Computed values

## baddeleyite (zirconium oxide), Ga_Zr, charge +1, spin 1, about C1 symmetry, nucleus: Zr with 7 O at 2.06 to 2.27 Å, 3.72 Å from the atom with the most spin
DD-PBE0 on HSE06 geometries results
remark: a lower, rearranged state exists; the isotropic part is numerically unsure by about 3 MHz; the isotropic part lacks core polarization
isotropic ⁹¹Zr hyperfine coupling a: 6.60 MHz